With TM, we obtain for triclinic InAsSSe₃ (P1) a formation energy of -0.22 eV/atom.
With AM05, we obtain for tetragonal SrAg₂GaGe (I4mm) a formation energy of -0.34 eV/atom.